Calculated properties

r2SCAN ΔSCF on HSE06 geometries predicts that an added Sn atom (bonded to 3 O at 2.07 to 2.28 Å; 0.8 Å into the amorphous InGa3Zn2O8 from the interface) at Sn on Ga's site with added H (charge 0; 1.1 Å into the amorphous InGa3Zn2O8 from the interface) in a stack of a-Al2O3 on a-InGa3Zn2O8 (remark: atoms' shifts narrowly missed their lab check; one small model of the interface) has a Sn 3d5/2 peak position (binding energy, amorphous InGa3Zn2O8 VBM at zero, calibrated to one experimental peak) of 484.44 eV.

HSE06//r2SCAN+rVV10 gives diamond(100)-(2×1), with one H on each dimer atom, after replacing 7.9 H per nm² by Cl (1.01 nm² surface cell) (remark: r2SCAN+rVV10 missed its lab check on level shifts) a vacuum level shift relative to the unmodified surface, referenced to the electrostatic potential deep in the slab of 2.26 eV.